DFT-r2SCAN gives a (001)-oriented surface of In2HfCl2Br4 (space group C2/m) (11.9 Å thick layer) a VBM depth below vacuum of 6.64 eV.
DFT-r2SCAN gives a (111)-oriented surface of L12 TmPt3 (4.7 Å thick layer) a degree of spin polarisation around EF of -59.49 % and a highest spin moment of any atom of 1.677 μ_B.
DFT-r2SCAN gives a neutral Ag interstitial in MgY4Ag5 (space group P4/mmm) (40-atom cell, from the pure elements) (remark: doubtful) a defect formation enthalpy ΔHf of 1.67 eV.
evGW@r²SCAN predicts that Ga3AlAs2Sb2 (space group Pm) has a theoretical maximum bandgap in the neighbourhood of the Fermi energy of 0.504 eV and a theoretical occupied-unoccupied gap of 0.504 eV.
DFT (LDA) gives vanadium on the Ge site in GeAs2Te4 (space group R-3m) (substitution level 1/4) a theoretical maximum bandgap in the neighbourhood of the Fermi energy of 0.203 eV and a theoretical occupied-unoccupied gap of 0.000 eV.
GW (G0W0@PBEsol) predicts that Ga2AlP3 (space group Cc) has a theoretical smallest valence-to-conduction band gap at the same k-point of 2.524 eV.
CAM-B3LYP gives AgBSe2 (space group P1) a theoretical maximum bandgap in the neighbourhood of the Fermi energy of 4.429 eV and a theoretical occupied-unoccupied gap of 4.429 eV.
DFT-PBEsol predicts that the (11-20) surface of Ba2AuP (space group R3m) (9.1 Å film) has a VBM depth below vacuum of 2.77 eV.
DFT-PBEsol predicts that Zr substituting for Nb in Mg3Nb6O11 (space group P-3m1) (1 in 12) (remark: doubtful: the moment doesn't fit the electron count, so bands are partly filled on this k-mesh) has a theoretical occupied-unoccupied gap of 0.000 eV.
DFT-PBEsol predicts that neutral Sb on the Ga site in GaAl3As2Sb2 (space group P-4m2) (32-atom host supercell) has a theoretical occupied-unoccupied gap of 0.000 eV.
DFT-r2SCAN predicts that zinc-blende SiSn has a theoretical maximum bandgap in the neighbourhood of the Fermi energy of 0.772 eV and a theoretical occupied-unoccupied gap of 0.772 eV.
DFT-PBEsol gives a (001)-oriented surface of Sr2SiO4 (space group Fddd) (16.1 Å thick layer) a theoretical smallest valence-to-conduction band gap at the same k-point of 3.655 eV.
DFT-HSE06 predicts that Sc3Zn2Ga (space group P4/mmm) has a density of electronic states g(E) within roughly 0.4 eV on either side of the Fermi level of 0.500 states/eV per atom.
WC gives the (100) surface of TaRhNiCu (space group I-4m2) (3.8 Å film) a theoretical energy band gap of 0.00 eV.
DFT-PBEsol predicts that a (110)-oriented surface of TaRh2Al (space group P4/mmm) (10.2 Å thick layer) has a surface energy σ of 2.62 J/m2.
DFT-r2SCAN gives the (010) surface of AlCu (space group P21/m) (8.0 Å film) a density of electronic states g(E) within roughly 0.2 eV on either side of the Fermi level of 0.317 states/eV per atom.